Calculated properties

transition-state theory on rev-vdW-DF2//r2SCAN+rVV10 gives MoCl5 adsorbed on α-cristobalite SiO<sub>2</sub>(101) surface with 4.9 Si-H groups per nm² (1.63 nm² slab cell, gas phase at 10 Pa) (remark: not checked against measurements) a log10 of the equilibrium site occupancy (fraction of sites) by the intact molecule at 250 °C, neglecting reactions of -9.8.
transition-state theory on HSE06-D3(BJ)//r2SCAN+rVV10 predicts that phenylphosphonic acid adsorbed on amorphous Al<sub>2</sub>O<sub>3</sub> with 7.2 OH/nm² (1.11 nm² slab cell, gas phase at 10 Pa) (remark: not checked against measurements; includes a surface proton's move; one patch of a glass that a learned potential made; the slab has a lower form) has a log10 of the equilibrium site occupancy (fraction of sites) by the intact molecule at 250 °C, neglecting reactions of 0.0.
transition-state theory on r2SCAN+rVV10 gives tetrakis(dimethylamido)hafnium adsorbed on a full inhibitor layer of HCOOH (bound by HCOOH → CHO2* + ½ H2; 6.7 per nm²) on bare Cu(111) (1.48 nm² cell, gas at 10 Pa) (remark: not checked against measurements; with estimated vibrations) a log10 of the equilibrium site occupancy (fraction of sites) by the intact molecule at 250 °C, neglecting reactions of -10.6.
transition-state theory on r2SCAN+rVV10 predicts that dichlorobis(cyclopentadienyl)hafnium adsorbed on a full inhibitor layer of acetic acid (bound by AcOH + NH2* → C2H3O2* + NH3; 4.3 per nm²), less one molecule per cell, on amorphous Si<sub>3</sub>N<sub>4</sub> film surface with NH<sub>2</sub> and NH site densities of 4.3 and 4.3 nm⁻², respectively (1.16 nm² slab cell, gas phase at 10 Pa) (remark: not checked against measurements; one patch of a glass that a learned potential made; the slab has a lower form; with estimated vibrations) has a log10 of the equilibrium site occupancy (fraction of sites) by the intact molecule at 250 °C, neglecting reactions of -4.5.
transition-state theory on r2SCAN+rVV10 predicts that (tert-butylimido)tris(dimethylamido)tantalum adsorbed on a full inhibitor layer of (dimethylamino)trimethylsilane (bound by SiMe3(NMe2) → SiC5H14N* + ½ H2; 1.9 per nm²) on pristine Ru(0001) (1.57 nm² slab cell, gas phase at 10 Pa) (remark: not checked against measurements; with estimated vibrations) has a log10 of the equilibrium site occupancy (fraction of sites) by the intact molecule at 250 °C, neglecting reactions of -13.6.
transition-state theory on r2SCAN+rVV10 gives phenol adsorbed on pristine Mo(110) (1.12 nm² slab cell, gas phase at 10 Pa) a log10 of the equilibrium site occupancy (fraction of sites) by the intact molecule at 250 °C, neglecting reactions of 0.0.
transition-state theory on optB88-vdW//r2SCAN+rVV10 predicts that Mo(CO)6 adsorbed on a full inhibitor layer of butylamine (bound by BuNH2 → C4H10N* + ½ H2; 6.1 per nm²), less one molecule per cell, on pristine W(110) (1.48 nm² slab cell, gas phase at 10 Pa) (remark: not checked against measurements; it binds more strongly between the inhibitors; rates may be too high at low temperature; with estimated vibrations) has a log10 of the equilibrium site occupancy (fraction of sites) by the intact molecule at 250 °C, neglecting reactions of -7.7.
transition-state theory on rev-vdW-DF2//r2SCAN+rVV10 predicts that tetraisopropoxohafnium adsorbed on Cu<sub>2</sub>O(100) surface bearing 5.6 bridging OH groups per nm², representing the native oxide of copper (1.43 nm² slab cell, gas phase at 10 Pa) (remark: not checked against measurements; crowded by its periodic images; includes a rearrangement of the surface) has a log10 of the equilibrium site occupancy (fraction of sites) by the intact molecule at 250 °C, neglecting reactions of -6.3.
transition-state theory on rev-vdW-DF2//r2SCAN+rVV10 gives methoxo(methyl)bis(methylcyclopentadienyl)hafnium adsorbed on a full inhibitor layer of butylphosphonic acid (bound by BuPO3H2 + OH* → PC4H10O3* + H2O; 3.3 per nm²), less one molecule per cell, on amorphous HfO2 with 6.7 OH per nm² (1.19 nm² cell, gas at 10 Pa) (remark: not checked against measurements; one patch of a glass that a learned potential made; with estimated vibrations) a log10 of the equilibrium site occupancy (fraction of sites) by the intact molecule at 250 °C, neglecting reactions of -4.7.